Calculated properties

We ran LAK on r2SCAN geometries on an O atom (bonded to 2 In and 1 Ga; 2.85 Å from the defect) at an O vacancy (charge +2; the missing O was bonded to 2 In and 1 Ga; nearest metals In at 2.2 Å, In at 2.4 Å, Ga at 2.8 Å, Ga at 3.1 Å and Ga at 3.4 Å) in amorphous ternary oxide containing indium and gallium in a mole ratio of 1 to 1 (remark: such values missed their lab check; a learned potential made the glass; includes a lasting rearrangement of the glass) and found that its quadrupole coupling C_Q of ¹⁷O is 3.79 MHz. We ran r²SCAN on an O atom (bonded to 3 In and 1 Ga at 1.85 to 2.53 Å) in amorphous In-Ga-Zn-O (In:Ga:Zn = 1:2:1) (defect-free, quenched sample 2) (remark: such values missed their lab check; a learned potential made the glass; the sign means little, as η is near 1) and found that its quadrupole coupling C_Q of ¹⁷O is 3.85 MHz and its field-gradient asymmetry η is 0.90. When an O atom (bonded to 1 In, 1 Ga and 2 Zn; 3.14 Å from the defect) at an O vacancy (charge +2; the missing O was bonded to 1 In and 3 Zn; nearest metals Zn at 2.0 Å, Zn at 2.1 Å, In at 2.3 Å, Zn at 2.6 Å and In at 3.2 Å) in InGaZnO4 in the amorphous state is calculated with r²SCAN (remark: such values missed their lab check; a learned potential made the glass), the quadrupole coupling C_Q of ¹⁷O is -2.22 MHz and the field-gradient asymmetry η is 0.39. We ran r²SCAN on an O atom (bonded to 4 In at 2.04 to 2.29 Å) in amorphous In2O3 (defect-free, quenched sample 1) (remark: such values missed their lab check; a learned potential made the glass) and found that its quadrupole coupling C_Q of ¹⁷O is -3.91 MHz and its field-gradient asymmetry η is 0.18. We ran HSE06 on r2SCAN geometries on an O atom (bonded to 2 Ga and 1 Zn; 3.12 Å from the defect) at an O vacancy holding one H (charge +1; as H on metal; the missing O was bonded to 3 Ga; nearest metals Ga at 1.8 Å, Ga at 2.0 Å, Ga at 2.3 Å, Ga at 3.3 Å and Zn at 3.4 Å) in amorphous ternary oxide containing gallium and zinc in a mole ratio of 2 to 1 (remark: such values missed their lab check; a learned potential made the glass) and found that its quadrupole coupling C_Q of ¹⁷O is 6.11 MHz. When an O atom (bonded to 1 In and 2 Zn; 3.77 Å from the defect) at interstitial H (charge +1; as a hydroxyl; nearest metals Ga at 2.4 Å, Zn at 2.6 Å, In at 2.7 Å, Ga at 2.8 Å and In at 2.9 Å) in amorphous In-Ga-Zn-O (In:Ga:Zn = 2:2:1) is calculated with r²SCAN (remark: such values missed their lab check; a learned potential made the glass), the quadrupole coupling C_Q of ¹⁷O is 4.79 MHz and the field-gradient asymmetry η is 0.34. When an O atom (of a hydroxyl; neighbours Ga at 2.02 Å (which has 5 O), Ga at 2.06 Å (5 O), Zn at 2.06 Å (5 O); H at 0.985 Å; 0.98 Å from the defect) at interstitial H (charge +1; as a hydroxyl; nearest metals Ga at 2.6 Å, Zn at 2.6 Å, Ga at 2.6 Å, Ga at 2.9 Å and Ga at 3.3 Å) in amorphous In-Ga-Zn-O (In:Ga:Zn = 2:3:1) is calculated with HSE06 on r2SCAN geometries (remark: such values missed their lab check; a learned potential made the glass), the quadrupole coupling C_Q of ¹⁷O is -5.55 MHz and the field-gradient asymmetry η is 0.29. We ran r²SCAN on an O atom (bonded to 2 In, 1 Ga and 1 Zn; to 1 In, 1 Ga and 1 Zn without the defect; 2.95 Å from the defect) at an O vacancy holding one H (charge -1; as H on metal; the missing O was bonded to 1 In, 1 Ga and 2 Zn; nearest metals In at 1.8 Å, Zn at 2.0 Å, Zn at 2.3 Å, Ga at 2.7 Å and Ga at 3.5 Å) in amorphous In-Ga-Zn oxide (In:Ga:Zn = 2:1:1) (remark: such values missed their lab check; a learned potential made the glass; it may ionize in a larger cell; metals trap two of the electrons, and in HSE06 such forms are almost never as stable as charge +1) and found that its quadrupole coupling C_Q of ¹⁷O is 2.87 MHz and its field-gradient asymmetry η is 0.54. We ran LAK on r2SCAN geometries on an O atom (bonded to 1 In, 1 Ga and 1 Zn at 1.85 to 2.21 Å) in amorphous In-Ga-Zn oxide (In:Ga:Zn = 2:1:3) (defect-free, quenched sample 1) (remark: such values missed their lab check; a learned potential made the glass) and found that its quadrupole coupling C_Q of ¹⁷O is 4.09 MHz. We ran r²SCAN on an O atom (bonded to 3 In; 3.50 Å from the defect) at an O vacancy (charge +2; the missing O was bonded to 4 In; nearest metals In at 2.1 Å, In at 2.4 Å, In at 2.5 Å, In at 2.6 Å and Zn at 3.7 Å) in amorphous In-Ga-Zn-O (In:Ga:Zn = 5:1:3) (remark: such values missed their lab check; a learned potential made the glass) and found that its quadrupole coupling C_Q of ¹⁷O is 5.99 MHz and its field-gradient asymmetry η is 0.58. When an O atom (bonded to 1 Ga and 3 Zn; 3.67 Å from the defect) at an O vacancy (charge +2; the missing O was bonded to 4 Zn; nearest metals Zn at 2.4 Å, Zn at 2.5 Å, Zn at 2.5 Å, Zn at 2.7 Å and Zn at 3.6 Å) in amorphous ternary oxide containing gallium and zinc in a mole ratio of 1 to 5 is calculated with r²SCAN (remark: such values missed their lab check; a learned potential made the glass), the quadrupole coupling C_Q of ¹⁷O is -2.57 MHz and the field-gradient asymmetry η is 0.13. We ran LAK on r2SCAN geometries on an O atom (bonded to 2 In and 2 Zn; 2.30 Å from the defect) at an O vacancy (charge +2; the missing O was bonded to 1 In and 3 Zn; nearest metals Zn at 2.0 Å, Zn at 2.0 Å, Zn at 2.3 Å, In at 2.4 Å and In at 3.3 Å) in amorphous In-Ga-Zn-O (In:Ga:Zn = 1:1:2) (remark: such values missed their lab check; a learned potential made the glass; includes a lasting rearrangement of the glass) and found that its quadrupole coupling C_Q of ¹⁷O is -2.07 MHz. When an O atom (bonded to 1 Ga and 2 Zn; 3.64 Å from the defect) at interstitial H (charge +1; as a hydroxyl; nearest metals Ga at 2.4 Å, In at 2.4 Å, In at 2.7 Å, Zn at 2.8 Å and Zn at 3.0 Å) in amorphous In-Ga-Zn-O (In:Ga:Zn = 2:1:2) is calculated with r²SCAN (remark: such values missed their lab check; a learned potential made the glass), the quadrupole coupling C_Q of ¹⁷O is 5.03 MHz and the field-gradient asymmetry η is 0.36. We ran r²SCAN on an O atom (bonded to 3 In; 3.63 Å from the defect) at an O vacancy (charge +2; the missing O was bonded to 3 In and 1 Zn; nearest metals Zn at 2.5 Å, In at 2.6 Å, In at 2.7 Å, In at 2.7 Å and In at 3.0 Å) in amorphous ternary oxide containing indium and zinc in a mole ratio of 5 to 1 (remark: such values missed their lab check; a learned potential made the glass) and found that its quadrupole coupling C_Q of ¹⁷O is 5.44 MHz and its field-gradient asymmetry η is 0.57. When an O atom (bonded to 1 In, 1 Ga and 2 Zn; 2.61 Å from the defect) at interstitial H (charge -1; as H on metal; nearest metals In at 1.7 Å, Ga at 1.9 Å, Zn at 2.9 Å, Ga at 3.0 Å and Ga at 3.2 Å) in amorphous In-Ga-Zn oxide (In:Ga:Zn = 3:1:2) is calculated with HSE06 on r2SCAN geometries (remark: such values missed their lab check; a learned potential made the glass; usually not the lowest form at this charge), the quadrupole coupling C_Q of ¹⁷O is -3.01 MHz. When an O atom (bonded to 2 In and 1 Ga at 1.84 to 2.15 Å) in amorphous In-Ga-Zn-O (In:Ga:Zn = 1:3:2) (defect-free, quenched sample 2) is calculated with HSE06 on r2SCAN geometries (remark: such values missed their lab check; a learned potential made the glass), the quadrupole coupling C_Q of ¹⁷O is 5.66 MHz.